When P63mc CdS(11-20) on P212121 Ag2SiO3(001) is calculated with r2SCAN+rVV10, the ideal work of separation is 1.18 J m-2, the shortest interatomic distance across the interface is 2.18 angstrom and the interfacial dipole energy is 0.51 eV.
We ran r2SCAN+rVV10 on Pm-3m LaCd(111) on Pmmn Cu3Sn(100) and found that its ideal work of separation is 2.02 J m-2, its shortest interatomic distance across the interface is 2.62 angstrom and its work function of LaCd minus that of Cu3Sn is -1.12 eV.